Simulation summary

We ran r2SCAN on ZnZrTe<sub>2</sub> in Amm2 and found that its imaginary part of the interband dielectric function at 0.5 eV is 31, its imaginary part of the interband dielectric function at 0.75 eV is 28, its imaginary part of the interband dielectric function at 1 eV is 27, its imaginary part of the interband dielectric function at 1.25 eV is 10, its imaginary part of the interband dielectric function at 1.5 eV is 15 and its imaginary part of the interband dielectric function at 2 eV is 12.
We ran r2SCAN on Ca<sub>4</sub>H<sub>6</sub>O in P4<sub>2</sub>/nmc and found that its valence-band separation E<sub>v1</sub> − E<sub>v2</sub> is 0.00 eV.
When MgPt<sub>2</sub>Al in Fm-3m is calculated with r2SCAN, the occupation n_5d per Pt atom is 9.2, the DOS-weighted average of E − E<sub>F</sub> over occupied Pt 5d states is -3.91 eV, the occupation n_3p per Al atom is 2.5 and the DOS-weighted average of E − E<sub>F</sub> over occupied Al 3p states is -4.50 eV.
We ran r2SCAN on Y<sub>4</sub>InGa<sub>3</sub> in Pmm2 and found that its NN Ga–Ga separation is 2.62 Å, its first-neighbor distance r(In–Ga) is 2.72 Å, its first-neighbor distance r(Y–Ga) is 3.06 Å and its first-neighbor distance r(Y–In) is 3.11 Å.
When HfZrCo<sub>2</sub> in P4/mmm is calculated with r2SCAN, the Hf magnetic moment is -0.20 μ_B, the Zr magnetic moment is -0.21 μ_B and the Co magnetic moment is 1.47 μ_B.
When CsNaPuBr<sub>6</sub> in P-31c is calculated with r2SCAN+rVV10 shifted to the HSE06 gap, the zero-frequency electronic refractive index is 1.74, the high-frequency relative permittivity is 3.01, the real part of the complex refractive index at 589 nm is 1.81, the long-wavelength birefringence is 0.039, the birefringence Δn at 589 nm is 0.073 and the threshold energy for direct absorption of 1 per micrometer is 2.38 eV.
We ran r2SCAN+rVV10 on the 119Sn Mössbauer spectrum of Rb2SnBrCl5 in I4mm and found that its δ<sub>IS</sub> (Sn, rel. to CaSnO<sub>3</sub> or SnO<sub>2</sub>) is 0.72 mm/s, its quadrupole splitting (QS) at the Sn site is 0.03 mm/s, its electric field gradient V<sub>zz</sub> at Sn is -0.38 ×10²¹ V/m² and its asymmetry parameter of the electric field gradient at Sn is 0.00.
When Pd<sub>5</sub>Zn<sub>2</sub>In in Pbam is calculated with r2SCAN, the occupation n_5p per In atom is 2.3 and the DOS-weighted average of E − E<sub>F</sub> over occupied In 5p states is -3.54 eV.